Calculated properties

compound; symmetry; method; density of states within about 0.2 eV of the Fermi level [states/eV per atom]; mean Fermi velocity [10⁵ m/s]
CoSe; #166; r2SCAN+rVV10; 0.909; 3.214